Simulation summary

the reaction CH2CNH* → CH2CN* + H* on Ni-terminated δ-Ni2Si(100) (axes b < a < c) | harmonic transition-state theory on r2SCAN+rVV10//rev-vdW-DF2 (remark: the same calculation in rev-vdW-DF2 missed its lab check on barriers) | log10 of the forward rate constant in s⁻¹ (200 °C): 3.2 | log10 of the forward rate constant in s⁻¹ (300 °C): 5.1 | log10 of the forward rate constant in s⁻¹ (400 °C): 6.5 | log10 of the backward rate constant in s⁻¹ (300 °C, per site at unit coverages): 3.6 | log10 of the reaction probability per collision from the gas (300 °C): 0.0
amorphous HfO2 film surface carrying 6.7 fluorine atoms per nm², reaction Hf(hfac)* + F* + Hhfac(g) → Hf(hfac)2* + HF(g) at a top Hf atom (originally bonded to 5 F and 1 O), 1.19 nm^2 surface supercell | RPBE//r2SCAN+rVV10 (remark: not checked against measurements; a state may be metastable; crowded by its periodic images; one patch of a glass that a learned potential made; the surface is metastable, as it has a lower form) | reaction energy of the ligand's uptake: 0.88 eV
Mg/Sn co-substituted wurtzite GaN with cation-site fractions of 4.17% Mg and 4.17% Sn, zero stress, one Ga44Mg2Sn2N48 special quasirandom structure (SQS) | r²SCAN (remark: not checked against measurements) | lattice constant a: 3.204 Å | lattice constant c: 5.210 Å
zincblende silicon carbide, Ni interstitial (Ni_i) | r²SCAN | distance from the Ni atom to its nearest neighbour, C (charge +2): 1.94 Å
tetragonal Ba4Zr3O10 (I4/mmm, #139) | DD-PBE0 on r2SCAN+rVV10 geometries | theoretical band gap: 5.10 eV
the reaction BHF* → BH* + F* on Ir(111) | RPBE//rev-vdW-DF2 (remark: not checked against measurements) | reaction energy (each species adsorbed separately): 0.56 eV
Si(110), with one H on each top Si atom, etch step (*Si)(*SiH)2SiF + HCl(g) → (*Si)(*SiH)SiClF + *SiH2 (HCl breaking the Si-Si chain bond), 1.25 nm² cell | transition-state theory on rev-vdW-DF2//r2SCAN+rVV10 (remark: r2SCAN+rVV10 missed its lab check on barriers) | log10 of the rate of crossing the barrier in s⁻¹ (from the gas at 1 Torr, per free site, 25 °C): -20.2 | log10 of the rate of crossing the barrier in s⁻¹ (from the gas at 1 Torr, per free site, 250 °C): -10.2 | log10 of the rate of crossing the barrier in s⁻¹ (from the gas at 1 Torr, per free site, 600 °C): -4.8 | log10 of the rate constant of crossing the barrier in s⁻¹ (from the adsorbed state, 25 °C): -14.2 | log10 of the rate constant of crossing the barrier in s⁻¹ (from the adsorbed state, 250 °C): -3.0
aqueous-phase Si–Si bond scission in the Si(SiH3)2(OH)-SiH3 cluster model of Si through acid hydrolysis by H3O⁺, direct reaction in 1 M etchant without forming an adduct, 3 extra explicit solvent waters | DLPNO-CCSD(T)/CBS//B3LYP-D4 plus ωB97M-V/SMD solvation (remark: this method missed its lab check; the change with temperature is unreliable; probably too high, as the hydronium must stay beside the bond) | log10 of the Eyring rate per bond in s⁻¹ (80 °C, 1 mol/L of etchant): -15.0 | log10 of the Eyring rate per bond in s⁻¹ (160 °C, 1 mol/L of etchant): -11.9
amorphous InGaZnO4, In atom (bonded to 5 O; 3.44 Å from the defect) at an O vacancy holding one H (charge +1; as H on metal; the missing O was bonded to 1 In, 1 Ga and 1 Zn; nearest metals Ga at 2.0 Å, Zn at 2.0 Å, In at 2.5 Å, Zn at 3.2 Å and In at 3.4 Å) | HSE06 on r2SCAN geometries (remark: such values missed their lab check, which had only other elements; a learned potential made the glass) | quadrupole coupling C_Q of ¹¹⁵In: 233 MHz
phenol adsorbed on bare α-Al2O3(0001), molecular adsorption, coverage 0.73 nm⁻² | ωB97M-V//r2SCAN+rVV10 | adsorption energy (negative if bound): -1.86 eV
Al-substituted Pbca HfO2 (antipolar orthorhombic), Al/(all cations) = 6.25%, compensating O vacancy site fraction = 1.56%, epitaxially strained to the (001) plane of the polar phase at +1% biaxial strain, in its own lowest-energy orientation, single Hf30Al2O63 SQS | r2SCAN+rVV10 (remark: not checked against measurements) | energy relative to the polar Pca21 film: -0.7 meV per formula unit
hexagonal gallium(III) nitride, O dopant on a N site complexed with a N vacancy (O_N–V_N), global-minimum configuration found for each charge state | DD-r2SCAN (remark: the pair may not be bound; its two charges lie on unlike sites or axes; not checked against measurements) | transition level above valence band (+2/+1): 2.65 eV | pressure coefficient of the transition level's height above the valence band (+2/+1): -9 meV/GPa | pressure coefficient of the transition level's depth below the conduction band (+2/+1): 47 meV/GPa
reaction Al(CH3CH(CH2)CH3)(Cp)* → Al(Cp)* + CH3CH(CH2)CH3* on Al-terminated θ-CuAl2(001) | RPBE//rev-vdW-DF2 (remark: a bond is so stretched that an adsorbate may be little more than its pieces; the path may not begin at the reactant's pose) | activation barrier from the adsorbed reactant: 0.29 eV
zircon-type hafnium orthosilicate, Si vacancy (V_Si), spin-polarized, total moment 4 μB at charge state +2 and 3 μB at charge state +1, not the lowest-energy structure but a metastable one at charge state +1 | HISS (remark: the same atoms are lower as another defect; such values missed their lab check) | vertical emission energy if radiative (electron capture at charge +2): 5.55 eV | vertical photoionization energy (hole release from charge +2): 2.65 eV
t-ZrO2:Y (P42/nmc) with 6.25% Y on the cation sublattice and 1.56% charge-compensating V_O on the O sublattice, epitaxially strained to the (111) plane of the polar phase at +1% biaxial strain, in its own lowest-energy orientation, single Zr30Y2O63 SQS | r2SCAN+rVV10 (remark: this method missed its lab check) | mean static permittivity (at fixed strain): 44.0 | static permittivity normal to the film (at fixed strain, with its fourfold axis at about 55° to the film's normal): 32.2 | lowest principal static permittivity (at fixed strain): 20.1 | middle principal static permittivity (at fixed strain): 41.0 | highest principal static permittivity (at fixed strain): 70.8
isolated copper adatom on the (111) surface of rhodium subjected to 1.5% tensile biaxial strain | RPBE (remark: the same calculation in r2SCAN+rVV10 missed its lab check on metal adatoms) | adsorption energy from the free atom (negative if bound): -2.596 eV
the gas-phase dissociative ionization e⁻ + Zn(allyl)Me → Zn(allyl) + CH3⁺ + 2 e⁻ | ωB97M-V//ωB97X-D3(BJ) (remark: not checked against measurements) | thermochemical threshold energy at 0 K: 12.81 eV
N on O's site in amorphous In-Ga-Zn oxide (In:Ga:Zn = 2:1:3), at an O site originally bonded to Zn at 1.89 Å, In at 2.05 Å, In at 2.12 Å | HISS (remark: a learned potential made the glass; not checked against measurements, and a related check on crystals missed; one site in one model) | transition level below conduction band (+1/-1): 0.54 eV | transition level above valence band (+1/-1): 2.37 eV
AlH(CH3)* dissociation into AlH* and CH3* on the Al/Ir-terminated IrAl(110) surface | rev-vdW-DF2 (remark: this method puts whole depositions too far uphill; a bond is so stretched that an adsorbate may be little more than its pieces) | reaction energy (each species adsorbed separately): 0.85 eV
gas-phase reaction tmeda → CH3N(CH3)CHCH2 + HN(CH3)2, tmeda: tetramethylethylenediamine | r2SCAN-D4//PBE0-D3(BJ) (remark: not checked against measurements) | reaction enthalpy at 298 K: 46.2 kJ/mol
amorphous Si3N4 with 4.3 NH2 and 4.3 NH per nm², reaction [C5H7O2]* + Mo(cht)(CO)3 → [C5H7O2]Mo(cht)(CO)2* + CO (Mo(cht)(CO)3 = tricarbonyl(cycloheptatriene)molybdenum) at a full inhibitor layer of acetylacetone (enol) (bound by Hacac + NH2* → C5H7O2* + NH3; 3.4 per nm²), 1.16 nm² cell | r2SCAN+rVV10 (remark: an unconfirmed saddle; one patch of a glass that a learned potential made; the slab has a lower form) | Bader charge of the reacting O atom at the transition state: -1.21 e | Bader charge of the reacting Mo atom at the transition state: 1.48 e | Bader charge of the reacting C atom at the transition state: 1.00 e
cubic molybdenum (Im-3m, #229), Br interstitial (Br_i), lowest-energy site, Br referenced to gas-phase Br2 | RPBE on rescaled r2SCAN geometries (remark: not checked against measurements; the small cell strains the interstitial, raising its energy) | solution energy (without zero-point energy): 8.50 eV | solution energy (with zero-point energy from r2SCAN): 8.54 eV
H-covered 4H-SiC(000-1), neutral P atom on Si's site, 0.98 nm² cell | HSE06-D3(BJ)//r2SCAN+rVV10 (remark: r2SCAN+rVV10 missed its lab check; its electronic state is in doubt) | segregation energy from the sixth atomic layer to the second atomic layer (negative if favourable): 0.16 eV | segregation energy from the sixth atomic layer to the fourth atomic layer (negative if favourable): 0.01 eV
interstitial F at the coincidence interface of RuAl(110) with Ti-terminated TiN(111), one solute per 1.64 nm² of interface, lattice-matched at 13:21 surface cells with a 11.3° twist, mismatch strain of 1.7% and -1.2% taken up by TiN | r²SCAN (remark: not checked against measurements; an idealized interface, with no sites tried inside the TiN) | segregation energy from an interstitial site in bulk RuAl (negative if bound) (most stable site): -3.05 eV